Computed values

* CdMnSe2 (I-42d): r²SCAN+rVV10 calculated bandgap 1.81 eV
* Cu2ScGe2 (I4/mmm): r2SCAN meta-GGA volume per atom 15.6 Å³ per atom
* RuU5N3 (P4/mmm): r2SCAN meta-GGA net spin moment 1.08 μ_B/atom
* Cu2Ni6Co9Y2 (R-3m): r2SCAN meta-GGA volume per atom 12.5 Å³ per atom
* FeNpUB6 (Pbam): r2SCAN meta-GGA net spin moment 0.60 μ_B/atom
* Mn4KNCl6 (Pma2), transition: Néel: r²SCAN+U fit to orders mean-field T_N from exchange constants fitted to magnetic orderings 323 K, Weiss temperature θ from a fit to spin-configuration energies -756 K, width of the magnon spectrum from mapping the energies of magnetic orders onto a spin model 38 meV, magnon speed from a fit to the energies of magnetic configurations 9.9 km s⁻¹
* BiLuO (P4/nmm): HSE06 hybrid DFT net spin moment 0.00 μ_B/atom
* HgCsSbSe3 (Cmcm): r2SCAN meta-GGA mass density 5.97 g/cm3, formation energy with respect to competing phases 44 meV per atom, crystal binding energy relative to isolated atoms 2.49 eV per atom